Computed values

Cd4SSe3 in Pmm2, no. 25
functional: BLYP+D3(BJ)
S-wave velocity of the polycrystalline material: 1.428 km/s
Debye temperature derived from elastic moduli: 159.8 K

Ni4PtPd2Mn in P4/mmm, no. 123
functional: r²SCAN
S-wave velocity of the polycrystalline material: 2.618 km/s
Debye temperature derived from elastic moduli: 373.0 K

SrMnAs in P4/nmm, at 4.5 GPa
functional: HSEsol
remark: doubtful: it relaxed to a cell whose proportions differ from the given one's by over 8%
S-wave velocity of the polycrystalline material: 2.780 km/s
Debye temperature derived from elastic moduli: 328.9 K

RuAsSe in P21
functional: GGA-PBEsol
S-wave velocity of the polycrystalline material: 3.461 km/s
Debye temperature derived from elastic moduli: 441.3 K